Computed values

- Co-Pd compound Co8Pd (I4/mmm, No. 139): GGA-PBEsol density of states within about 0.4 eV of the Fermi level 1.080 states/eV per atom, spin polarisation near the Fermi level -62.11 %, largest spin moment on one atom 1.723 μB
- Hf-V-Co compound Hf2V3Co (R-3m, No. 166), neutral N interstitial (N_{i}), 24-atom cell: HSE03 density of states within about 0.4 eV of the Fermi level 0.685 states/eV per atom
- zirconium vanadium molybdenum silicide (ZrV9Mo2Si4) (P1, No. 1), far pair: LDA density of states within about 0.4 eV of the Fermi level 1.096 states/eV per atom
- Ba-Al-Zn compound Ba12AlZn2 (I4/m, No. 87): optB88-vdW density of states within about 0.4 eV of the Fermi level 1.018 states/eV per atom
- magnesium ruthenium silicide (MgRuSi4) (Fmmm, No. 69), neutral Mg vacancy defect (Vac_{Mg}), 24-atom cell: r²SCAN density of states within about 0.4 eV of the Fermi level 0.216 states/eV per atom
- orthorhombic WP2, Mn substitutional on W (Mn_{W}), 1 in 12: r²SCAN density of states within about 0.4 eV of the Fermi level 0.181 states/eV per atom, spin polarisation near the Fermi level 1.94 %, net spin moment of the cell 1.268 μB, largest spin moment on one atom 1.747 μB
- ordered ZrPdAgIn0.5Al0.5 (P-4m2, No. 115): rev-vdW-DF2 density of states within about 0.4 eV of the Fermi level 0.428 states/eV per atom
- titanium iron cobalt antimonide (Ti2FeCoSb2) (R3m, No. 160), neutral Sb vacancy defect (Vac_{Sb}) (next to 1 Co and 3 Fe), 24-atom cell: r2SCAN+rVV10 density of states within about 0.4 eV of the Fermi level 0.284 states/eV per atom
- zirconium aluminum boride (ZrAl17B36) (R-3m, No. 166): optB88-vdW density of states within about 0.4 eV of the Fermi level 0.115 states/eV per atom
- barium ytterbium bismuth oxide (Ba2YbBiO6) (R-3, No. 148), neutral H interstitial (H_{i}), 30-atom cell: r²SCAN (remark: doubtful) density of states within about 0.4 eV of the Fermi level 1.302 states/eV per atom
- Ru-Sn-Pb compound RuSn5Pb3 (P-62m, No. 189): HISS density of states within about 0.4 eV of the Fermi level 0.440 states/eV per atom
- lanthanum bismuth selenide (La3BiSe2) (P-3m1, No. 164), S substitutional on Se (S_{Se}), 1 in 8: r²SCAN density of states within about 0.4 eV of the Fermi level 0.491 states/eV per atom
- YFe2Ge2 (I4/mmm): GGA-PBEsol density of states within about 0.4 eV of the Fermi level 0.939 states/eV per atom, spin polarisation near the Fermi level -40.11 %, largest spin moment on one atom 0.641 μB
- Zr5Ti3N4 (Pmm2), neutral H interstitial, 36-atom cell: LDA density of states within about 0.4 eV of the Fermi level 0.535 states/eV per atom
- famatinite (Cu3SbS4): r2SCAN+D4 density of states within about 0.4 eV of the Fermi level 0.224 states/eV per atom
- CuPS (Pnma), neutral S interstitial, 24-atom cell: GGA-PBEsol density of states within about 0.4 eV of the Fermi level 0.109 states/eV per atom
- Y-Sc-Ga compound Y2ScGa9 (P4/mmm, No. 123), neutral interstitial Y (Y_{i}), 24-atom cell: r²SCAN density of states within about 0.4 eV of the Fermi level 0.382 states/eV per atom
- SrMo6Se8 (R-3): optPBE-vdW density of states within about 0.4 eV of the Fermi level 0.401 states/eV per atom
- Ru-Co-Al compound Ru7CoAl8 (Cmmm, No. 65), neutral Co on the Ru site (Co_{Ru}) (site 1 of 4), 32-atom cell: r²SCAN density of states within about 0.4 eV of the Fermi level 0.692 states/eV per atom
- Rh-Pd compound Rh7Pd (Fm-3m, No. 225), In substitutional on Pd (In_{Pd}), 1 in 4: r²SCAN density of states within about 0.4 eV of the Fermi level 1.420 states/eV per atom
- Nb4AlB (P4/mcc), neutral Nb vacancy, 24-atom cell: OFR2 density of states within about 0.4 eV of the Fermi level 0.670 states/eV per atom
- Zr2Pt3Si4 (P21/c): r²SCAN density of states within about 0.4 eV of the Fermi level 0.332 states/eV per atom
- Sc2GeN (R-3m), neutral Ge-on-N antisite, 28-atom cell: GGA-PBEsol density of states within about 0.4 eV of the Fermi level 0.295 states/eV per atom
- Ti-Cu-Al compound Ti6CuAl (P-6m2, No. 187), neutral Ti vacancy defect (Vac_{Ti}) (site 1 of 2), 24-atom cell: GGA-PBEsol density of states within about 0.4 eV of the Fermi level 1.356 states/eV per atom
- niobium titanium carbide (Nb2TiC3) (C2/m, No. 12): r²SCAN density of states within about 0.4 eV of the Fermi level 0.324 states/eV per atom
- Ba-Ag-Bi compound BaAg2Bi2 (P-1, No. 2), In substitutional on Ag (In_{Ag}) (6-fold site), 1 in 12: HISS density of states within about 0.4 eV of the Fermi level 0.165 states/eV per atom
- calcium vanadium boride (CaVB4) (P6/mmm, No. 191), neutral B vacancy defect (Va_{B}), 24-atom cell: r²SCAN density of states within about 0.4 eV of the Fermi level 0.348 states/eV per atom
- Ti-Ag compound Ti2Ag (I4/mmm, No. 139), Sn substitutional on Ti (Sn_{Ti}), 1 in 18: HSE density of states within about 0.4 eV of the Fermi level 0.451 states/eV per atom
- Ni3In (P63/mmc), Sn substituting for In, 1 in 6: r²SCAN density of states within about 0.4 eV of the Fermi level 0.872 states/eV per atom, spin polarisation near the Fermi level -33.49 %, net spin moment of the cell 3.445 μB, largest spin moment on one atom 0.238 μB
- Ga4N3As (Pmn2_1, No. 31), neutral Ga vacancy defect (Vac_{Ga}) (site 1 of 4), 32-atom cell: GGA-PBEsol density of states within about 0.4 eV of the Fermi level 0.213 states/eV per atom
- palladium zinc fluoride (PdZn2F6) (P-31m, No. 162), neutral H interstitial (H_{i}), 27-atom cell: r2SCAN+SOC (remark: doubtful: a missing or small moment may come from starting with too little spin, or none) density of states within about 0.4 eV of the Fermi level 0.452 states/eV per atom
- Y-Co-Ga compound YCo2Ga2 (Cmme, No. 67): GGA-PBEsol density of states within about 0.4 eV of the Fermi level 0.747 states/eV per atom